First-principles data

* In2GaBNP3 (P1): PBEsol+D3(BJ) (remark: doubtful: it includes the strain energy of another functional's geometry) mixing energy relative to Ga3BNP3 and In3BNP3 in the Cm structure -8.099 meV/atom
* InGa2BNP3 (P1): B3LYP (remark: doubtful: it includes the strain energy of another functional's geometry) mixing energy relative to Ga3BNP3 and In3BNP3 in the Cm structure 35.93 meV/atom